formula; space group; functional; computed minimum direct band gap [eV]; mass per unit volume [g/cc]; decomposition energy (negative if stable) [meV/atom]
Mn2V3O8; C2/m; hybrid DFT (HSE06); 2.60; 4.56; 26